Calculated properties

formula & system & method & remark & result \\
\hline
SnCl$_4$ + Al(CH$_3$)$_3$ → Sn(CH$_3$)Cl$_3$ + Al(CH$_3$)$_2$Cl (gas-phase ligand exchange) & - & r2SCAN-D4//ωB97X-D3(BJ) & not checked against measurements & activation enthalpy at 298 K (from separated reactants, singlet path) -10.7 kJ/mol \\
gas-phase reaction BMe2(iBu) → BHMe2 + Me2C=CH2 & - & CCSD(T)//ωB97M-V & the same calculation in ωB97M-V missed its lab check & activation enthalpy at 298 K (one step) 120.5 kJ/mol \\
the gas-phase reaction Ga(NMe2)3 + H2O → Ga(NMe2)2(OH) + HNMe2 & - & ωB97M(2)//PBE0-D3(BJ) & not checked against measurements; the reactants first form a complex; the barrier from the reactants' complex may be much higher & activation enthalpy at 298 K (one step, from separated reactants) -17.1 kJ/mol \\
gas-phase protolysis IrCp(CO)2 + HCl → IrCl(CO)2 + CpH & - & PBE0-D3(BJ)//ωB97X-D3(BJ) & the same calculation in ωB97M-V missed its lab check on activation energies; a lower saddle may exist & activation enthalpy at 298 K (from separated reactants, singlet path) 122.0 kJ/mol \\
gas-phase oxidative addition WCp2 + SiH2Cl2 → WH(SiHCl2)Cp2 & - & ωB97M-V//ωB97X-D3(BJ) & this method missed its lab check on activation energies; spin-contaminated; strong spin-orbit coupling is left out & activation enthalpy at 298 K (from separated reactants, singlet path) 16.5 kJ/mol \\
gas-phase reaction SiH2(NEt2)2 + H2O → SiH(NEt2)2(OH) + H2 & - & r2SCAN-D4//PBE0-D3(BJ) & not checked against measurements; the barrier from the reactants' complex may be much higher & activation enthalpy at 298 K (one step, from separated reactants) 101.7 kJ/mol \\
formation of WO(OH)2Cl2 from WO2Cl2 and H2O via gas-phase addition & - & PW6B95-D3(BJ)//ωB97X-D3(BJ) & not checked against measurements & activation enthalpy at 298 K (from separated reactants, singlet path) 47.5 kJ/mol \\
protonolysis reaction Al(CH$_3$)$_2$Cl(g) + HI(g) → Al(CH$_3$)$_2$I(g) + HCl(g) & - & PBE0-D3(BJ)//ωB97X-D3(BJ) & the same calculation in ωB97M-V missed its lab check on activation energies; the saddle lies below the separated products & activation enthalpy at 298 K (from separated reactants, singlet path) -20.0 kJ/mol \\
gas-phase reaction TiCpEt3 → TiCpHEt2 + C2H4 & - & r2SCAN-D4//PBE0-D3(BJ) & not checked against measurements & activation enthalpy at 298 K (one step) 134.6 kJ/mol \\
gas-phase protolysis Si(CH3)3(N(CH3)2) + CH3OH → Si(CH3)2(N(CH3)2)(OCH3) + CH4 & - & r2SCAN-D4//ωB97X-D3(BJ) & the same calculation in ωB97M-V missed its lab check on activation energies & activation enthalpy at 298 K (from separated reactants, singlet path) 160.5 kJ/mol \\
homogeneous gas-phase silylation step RhCl(CO)$_2$ + SiH$_4$ → Rh(SiH$_3$)(CO)$_2$ + HCl & - & PW6B95-D3(BJ)//ωB97X-D3(BJ) & not checked against measurements; the saddle lies below the separated products & activation enthalpy at 298 K (from separated reactants, singlet path) 8.9 kJ/mol \\
gas-phase reaction Si(CH3)3(N(CH3)2) + Si(NH2)(OSiH3)3 → Si(CH3)3(NHSi(OSiH3)3) + HN(CH3)2 & second reactant: a molecular model of an amino group on oxide; surface modeled: silicon oxynitride & PBE0-D3(BJ)//ωB97X-D3(BJ) & not checked against measurements & activation enthalpy at 298 K (from separated reactants, singlet path) 92.9 kJ/mol \\
gas-phase reaction Ru(C2H5)Cp(CO) + Si(OH)2(OSiH3)2 → RuH(OSi(OH)(OSiH3)2)(C2H5)Cp(CO) & second reactant: a molecular model of a geminal silanol; surface modeled: silica & ωB97M-V//ωB97X-D3(BJ) & not checked against measurements & activation enthalpy at 298 K (from separated reactants, singlet path) 66.7 kJ/mol \\
gas-phase reaction GaMe2(NEtMe) → GaHMe2 + MeN=CHMe & - & CCSD(T)//PBE0-D3(BJ) & not checked against measurements & activation enthalpy at 298 K (one step) 151.2 kJ/mol \\
SiH$_2$Cl$_2$ + AlH$_3$ → SiH$_3$Cl + AlH$_2$Cl (gas-phase ligand exchange) & - & CCSD(T)//ωB97X-D3(BJ) & not checked against measurements & activation enthalpy at 298 K (from separated reactants, singlet path) 3.4 kJ/mol \\
gas-phase reaction Si2Cl6 + NH3 → Si(SiCl3)Cl2(NH2) + HCl & - & CCSD(T)//PBE0-D3(BJ) & not checked against measurements; the barrier from the reactants' complex may be much higher & activation enthalpy at 298 K (one step, from separated reactants) 46.5 kJ/mol \\